| crystal | case | theory | remark | shift of the electron barrier (doped less clean) [eV] |
|---|---|---|---|---|
| chlorine in an interstitial site at the Si(110)/C49-TiSi2(021) interface | 0.6×10¹⁴/cm² | DFT-r2SCAN | another sort of site lies lower; an idealized interface; this method failed its lab check | -0.04 |
| Ge in place of Si at the interface of CoSi2(111) on Si(111), type B | 1.95×10¹⁴ per cm² | DFT-r2SCAN | an idealized interface; this method failed its lab check | -0.02 |
| In substituting for Ge at the NiGe(001)/Ge(001) interface | 1.03×10¹⁴/cm² | DFT-r2SCAN | the Fermi level reaches a band edge; an idealized interface; this method failed its lab check | 0.01 |
| As in place of Si at the interface of MoSi2(110) on Si(001) | 1.12×10¹⁴ per cm² | DFT-HSE06 | an idealized interface; the same calculation in r2SCAN failed its lab check | -0.02 |
| P substituting for Si at the Pt2Si(001)/Si(001) interface | 0.84×10¹⁴/cm² | DFT-r2SCAN | the Fermi level reaches a band edge; an idealized interface; this method failed its lab check | -0.23 |
| Ga impurity on the Si site at the interface between C54-phase TiSi2(111) and Si(001) | 0.56×10¹⁴/cm² | DFT-r2SCAN | an idealized interface; this method failed its lab check | 0.01 |
| Mg in place of Ga at the interface of Pt(001) on GaN(0001) | 1.42×10¹⁴ per cm² | DFT-HSE06 | a coarse k-mesh; a lone dopant may differ; an idealized interface; the same calculation in r2SCAN failed its lab check on Si and Ge | 0.26 |
| Cl as an interstitial at the interface of HfSi2(010) on Si(001) | 1.69×10¹⁴ per cm² | DFT-r2SCAN | another sort of site lies lower; a lone dopant may differ; an idealized interface; this method failed its lab check | 0.12 |
| P in place of Ge at the interface of NiGe(101) on Ge(111) | 0.9×10¹⁴ per cm² | DFT-r2SCAN | an idealized interface; this method failed its lab check | 0.02 |
| C substituting for P at the Au(001)/InP(001) interface | 0.72×10¹⁴/cm² | DFT-r2SCAN | an idealized interface; this method failed its lab check on Si and Ge | 0.13 |
| Mg in place of Ga or In at the interface of TiN(001) on In0.5Ga0.5As(001) | 1.44×10¹⁴ per cm² | DFT-r2SCAN | the Fermi level reaches a band edge; includes band bending; an idealized interface; this method failed its lab check on Si and Ge | 0.66 |
| Pt in place of Co at the interface of CoSi2(111) on Si(111), type A | 1.95×10¹⁴ per cm² | DFT-r2SCAN | another sort of site lies lower; an idealized interface; this method failed its lab check | -0.01 |